{"formula": "CoSi", "sg": "P213", "case": "free-standing 1.1 nm thick (100) film, 20 atomic layers, both faces Co/Si-terminated and cut 0.87 Å above the next Co/Si layer", "xc": "r2SCAN", "remark": "not checked against measurements; magnetic here, unlike the bulk, perhaps spuriously", "excess energy over the bulk crystal (0 K) [eV/atom]": 0.244, "excess energy per nominal surface area (0 K) [J/m²]": 2.03}
{"formula": "zinc-blende SiC", "case": "missing silicon atom (V_Si), 3C polytype, charge -1, spin 3/2, about Td symmetry, nucleus: Si with 4 C at 1.89 Å, 3.46 Å from the atom with the most spin, mean of 12 alike", "xc": "DD-PBE0 on HSE06 geometries", "remark": "the isotropic part lacks core polarization", "isotropic ²⁹Si hyperfine coupling a [MHz]": 0.39, "axial ²⁹Si hyperfine coupling b (A∥ = a + 2b) [MHz]": -0.15}
{"formula": "anatase TiO2 with 2 Nd for Ti and 1 O vacancy in 12 formula units", "case": "lowest arrangement found, stress-free, space group P1, the ideal anatase cell's axes a ≤ b, single domain at 0 K and fixed strain", "xc": "PBEsol", "remark": "the same calculation in r2SCAN+rVV10 missed its lab check; the anatase cell is partly reconstructed", "lowest principal static permittivity": 21.2, "middle principal static permittivity": 26.8, "highest principal static permittivity": 36.3}
{"formula": "NH3 on θ = 0.25 ML O (fcc hollows, 2×2) on Pt(111)", "case": "molecular adsorbate, areal density 0.94 nm⁻²", "xc": "RPBE", "shortest bond from adsorbate N to surface Pt [Å]": 2.19}
{"formula": "a-InGaZnO (In:Ga:Zn = 1:3:2)", "case": "O atom (bonded to 2 Ga and 1 Zn at 1.85 to 1.98 Å) (the higher in coupling of 2 such), pristine, quenched model 1", "xc": "r2SCAN", "remark": "such values missed their lab check; a learned potential made the glass", "quadrupole coupling C_Q of ¹⁷O [MHz]": 4.91, "field-gradient asymmetry η": 0.15}
{"formula": "cubic BAs", "case": "interstitial phosphorus (P_i), q = -1, n_def = 1 × 10²⁰ cm⁻³, no scattering by free carriers", "xc": "HSE06 (partly with r²SCAN force constants) + T-matrix and Boltzmann transport", "remark": "the same calculation in r2SCAN missed its lab check on dopants that give free carriers; from a small supercell, whose images affect the defect strongly", "mean phonon-defect scattering rate from the force-constant change alone (1.5 THz) [ns⁻¹]": 0.30, "mean phonon-defect scattering rate from the force-constant change alone (2 THz) [ns⁻¹]": 1.1, "mean phonon-defect scattering rate from the force-constant change alone (3 THz) [ns⁻¹]": 13, "mean phonon-defect scattering rate from the force-constant change alone (4 THz) [ns⁻¹]": 88, "mean phonon-defect scattering rate from the force-constant change alone (6 THz) [ns⁻¹]": 73, "mean phonon-defect scattering rate from the force-constant change alone (8 THz) [ns⁻¹]": 75}
{"formula": "amorphous SiO2 (4.1 OH/nm²)", "case": "etch step (*O)2Si(OH)2 + HF(g) → (*O)2SiF(OH) + H2O(g) (HF replacing OH, with a neighbouring group of the surface as the proton's relay), one Si at the site coordinated before the step to O at 1.60, 1.63, 1.64 and 1.64 Å, 1.45 nm² simulation cell", "xc": "r²SCAN+rVV10", "remark": "not checked against measurements; a better way to the gas may need less; one patch of a glass that a learned potential made; one site of one small amorphous model; the surface is metastable, as it has a lower form", "desorption energy of the gaseous product [eV]": 0.32}
{"formula": "amorphous Al2O3 with 7.2 OH per nm²", "case": "reaction O-H* + Mo(PhEt)2 → O-Mo(PhEt)(PhEt·H)* (Mo(PhEt)2 = bis(ethylbenzene)molybdenum) at a full inhibitor layer of acetic acid (bound by AcOH + OH* → C2H3O2* + H2O; 5.4 per nm²), less one molecule per cell,, 1.11 nm² cell", "xc": "HSE06-D3(BJ)//r²SCAN+rVV10", "remark": "not checked against measurements; a surface atom is drawn up, over an unknown barrier; one patch of a glass that a learned potential made; the reference layer relaxed to a lower form; the slab has a lower form", "reaction energy (from the separated reactants to the adsorbed products) [eV]": 1.67}
{"formula": "clean Co(0001)", "case": "surface Co atom (bonded to 9 Co, and to Cl of the adsorbate; level with the adsorbate-free surface's top heavy atom; one of 6 alike) beside reacted Si(nPr)Cl3 (split into C3H7ClSi (on Co) and 2 × Cl (on Co)), adsorption density 1.19 nm⁻²", "xc": "r²SCAN ΔSCF on r²SCAN+rVV10 geometries", "remark": "its lab check passed, but had no case like this; other products may be lower; about the mean of a spin-split line", "core-level Co 2p3/2 binding-energy shift (relative to the substrate's own line) [eV]": -0.14, "initial-state part of the Co 2p3/2 shift (relative to the substrate's own line) [eV]": -0.15, "final-state (screening) part of the Co 2p3/2 shift (relative to the substrate's own line) [eV]": 0.01}
{"formula": "amorphous InGaZnO4 with a surface OH density of 6.9 nm⁻²", "case": "surface Ga atom (bonded to 4 O, and to N of the adsorbate; 2.6 Å below the adsorbate-free surface's top heavy atom) beside intact adsorbed N2H4, adsorption density 0.86 nm⁻²", "xc": "r²SCAN ΔSCF on r²SCAN+rVV10 geometries", "remark": "its lab check passed, but had no case like this; one small patch, and a learned potential made the glass; the surface is metastable, as it has a lower form; its calibration, in a metal, may not carry over", "core-level Ga 2p3/2 binding energy (from the vacuum level of the adsorbate-free surface, calibrated to one measured line) [eV]": 1121.99}
{"formula": "cubic Rh", "sg": "#225", "case": "interstitial phosphorus (P_i)", "xc": "RPBE", "remark": "not checked against measurements", "formation energy relative to that of P's most stable site [eV]": 0.72}
{"formula": "gas-phase reaction Pt(CH3)3Cp → Pt(CH3)3 + Cp", "xc": "a collision-limit estimate on ωB97M(2)//PBE0-D3(BJ) with Lindemann falloff", "remark": "not checked against measurements; far from the other functionals", "log10 of an upper bound on the rate constant in s⁻¹ (300 °C, in 100 Pa of N2)": -10.7}